OsAs2Se (P1), temperature: 300, doping: 20
functional: a constant relaxation time in r2SCAN with spin-orbit coupling
S (n-type, 10²⁰ cm⁻³, 300 K, constant τ): -58 uV/K
Seebeck coefficient at 300 K and a hole concentration of 10²⁰ cm⁻³ in the constant relaxation time approximation: 73 uV/K